According to HSE, monoclinic BiCa2SrN3 (space group C2/m) has a crystal density of 4.64 g cm⁻³.

At the r²SCAN level, tetragonal vanadium disilicide (space group I4/mmm) shows a net magnetization of 0.00 μ_B/atom.